DFT results

Within r2SCAN, Zn$_{4}$La (space group No. 63) is found to have an absorption of a small sphere in water (400 to 700 nm) of 21 μm²/μm³ and an absorption of a small sphere in water (700 to 1350 nm) of 5.1 μm²/μm³.

Sn$_{6}$Pd$_{4}$Sr (space group No. 121) was studied in r2SCAN, where its absorption of a small sphere in water (400 to 700 nm) equals 16 μm²/μm³ and its absorption of a small sphere in water (700 to 1350 nm) equals 4.7 μm²/μm³.